tetragonal BaHf2O6Sr [P4/mmm] (biaxially strained by -1.5% in the (001) plane) was studied in DFT (PBE), where its calculated band gap equals 3.80 eV.